trigonal BeZnSeTe (space group P3m1) (+3% biaxial strain in (0001), no Poisson relaxation) was studied in GLLB-SC, where its me* equals 0.25 m_e.
Within PBEsol, Ge2SbPO (space group Cm) (-0.75% biaxial strain in the (100) plane) is found to have a lattice parameter a of 6.337 Å, a lattice constant b of 11.00 Å, a cell length c of 12.36 Å, a mass density of 4.842 g/cc, an average nearest-neighbor distance ⟨dNN⟩ of 2.097 Å and a shortest P nearest-neighbour distance of 2.355 Å.
Within LDA, rhombohedral AuCuSn2 (space group R-3) (+1% (0001) biaxial strain) is found to have a lattice parameter a of 7.337 Å, a cell length c of 15.58 Å, a mass density of 10.25 g/cc, an average nearest-neighbor distance ⟨dNN⟩ of 2.596 Å, a shortest Sn nearest-neighbour distance of 2.628 Å and a largest Sn–ligand distance in the first coordination shell of 2.905 Å.
Bi4AsO4I (space group C2/m) (-1.5% uniaxial strain along [001]) was studied in r2SCAN, where its lattice parameter a equals 13.04 Å, its lattice constant b equals 3.933 Å, its cell length c equals 8.130 Å, its mass density equals 9.060 g/cc, its average nearest-neighbor distance ⟨dNN⟩ equals 2.427 Å and its shortest Bi nearest-neighbour distance equals 2.197 Å.
orthorhombic HfTa3Si4 (space group Pmm2) was studied in PET-OMat-S (machine-learned potential), where its polycrystalline shear modulus in the Voigt-Reuss-Hill approximation equals 56.54 GPa and its isotropic Young's modulus in the Voigt–Reuss–Hill (VRH) scheme equals 151.6 GPa.
Within r2SCAN, hexagonal WO3 (space group P6/mmm) is found to have a bulk modulus of 195 GPa. Experimentally, WO3 (P21/c) has a bulk modulus of 27 GPa.
hexagonal La2ZrN2S2 (space group P-6m2) was studied in SevenNet-l3i5 (machine-learned potential) (remark: without LO-TO splitting), where its top zone-centre optical mode equals 519 cm-1.
Within PET-OMat-S (machine-learned potential), a 2D sheet of VSnSe4 (ε = +2% along the shortest lattice translation, zero transverse strain) is found to have a ΔE vs. the undeformed cell of 2.236 meV per atom and an in-plane uniaxial stress (+ tensile, − compressive) of 0.875 N/m.
Within PBE, trigonal CdZnO2 (space group P3m1) is found to have a mass density of 6.021 g/cc, an average nearest-neighbor distance ⟨dNN⟩ of 2.044 Å, a lattice parameter a of 3.430 Å, a cell length c of 5.678 Å and a d_min(Cd–any atom) of 2.178 Å.
orthorhombic Ba2TiSnO6 (space group Amm2) (ε_[001] = +2%, uniaxial) was studied in r2SCAN, where its lattice parameter a equals 8.033 Å, its lattice constant b equals 5.793 Å, its cell length c equals 5.936 Å, its mass density equals 6.458 g/cc, its average nearest-neighbor distance ⟨dNN⟩ equals 2.131 Å and its shortest Ba nearest-neighbour distance equals 2.822 Å.
orthorhombic Ta6NbC7 (space group Immm) (+2% biaxial strain in (010), no Poisson relaxation) was studied in PBEsol, where its computed energy gap equals 0.00 eV.
Within MS2, monoclinic Cr3Se4 (ε_[010] = +2%, uniaxial) is found to have a computed energy gap of 0.00 eV.
GeSi2N4 (space group Cc) (-1.5% biaxial strain in the (001) plane) was studied in PBEsol (remark: doubtful), where its directionally averaged hole effective mass (harmonic mean) equals 1.281 m_e.
Within EAM (force field), FePt2Ni9 (space group Cmmm) (+4.5% biaxial strain in the (001) plane, other dimensions held) is found to have a ΔE vs. the undeformed cell of 50.32 meV per atom and a ⟨σ∥⟩ (tension positive) of 13.80 GPa.
HfZrO4 (space group Pc) (-1.5% biaxial strain in the (001) plane, other dimensions held) was studied in PET-MAD-S 1.6 (machine-learned potential), where its ΔE vs. the undeformed cell equals 8.888 meV per atom and its ⟨σ∥⟩ (tension positive) equals -8.777 GPa.
Within PBE, calcite-type MnCO3 (+1% (10-10) biaxial strain) is found to have a computed energy gap of 2.60 eV.